Simulation summary

When an Y–S defect pair (Y_Hf–S_O) in baddeleyite-type HfO2 (q = +3, 3-fold coordinated O site, host O–Hf bond lengths 2.04–2.14 Å) is calculated with DFT-r2SCAN (remark: such values missed their lab check, which had only other elements), the initial-state Hf 4f core-level binding energy shift relative to the pristine crystal for an atom 2.6 Å from the defect center is 0.63 eV, the initial-state Hf 4f core-level binding energy shift relative to the pristine crystal for an atom 2.9 Å from the defect center is 0.68 eV, the initial-state Hf 4f core-level binding energy shift relative to the pristine crystal for an atom 3.4 Å from the defect center is 0.82 eV and the initial-state Hf 4f core-level binding energy shift relative to the pristine crystal for an atom 4.5 Å from the defect center is 0.84 eV.